DFT results

SnWO$_5$ (space group #31) (-1% biaxial strain in the (001) plane) was studied in GGA-PBE, where its reciprocal of the direction-averaged inverse hole effective mass equals 2.238 m_0, its elastic strain energy equals 2.758 meV/atom and its mean in-plane stress (negative in compression) equals -2.862 GPa.
Within GGA-PBE, Sr2ZrTiO6 (space group I4/m) (remark: doubtful) is found to have a reciprocal of the direction-averaged inverse hole effective mass of 2.093 m_0.
PF5 (space group P63/mmc) was studied in PBEsol+D3(BJ) (remark: doubtful), where its reciprocal of the direction-averaged inverse hole effective mass equals 7.369 m_0.
Within DFT-LDA, Ca$_2$ZrTiO$_4$S$_2$ (space group #107) (remark: doubtful) is found to have a reciprocal of the direction-averaged inverse hole effective mass of 0.996 m_0.
Within DFT-LDA, Si$_8$CGe$_7$ (space group #5) (+1.5% biaxial strain in the (001) plane, other dimensions held) is found to have a reciprocal of the direction-averaged inverse hole effective mass of 0.192 m_0.
Within WC, tetragonal BaTiO$_3$ (remark: doubtful) is found to have a reciprocal of the direction-averaged inverse hole effective mass of 1.256 m_0.
Cd$_2$PCl (space group #99) was studied in rev-vdW-DF2 (remark: doubtful), where its reciprocal of the direction-averaged inverse hole effective mass equals 1.049 m_0.
Cs3SbAsBr9 (space group P3m1) was studied in GGA-PBE, where its reciprocal of the direction-averaged inverse hole effective mass equals 1.373 m_0.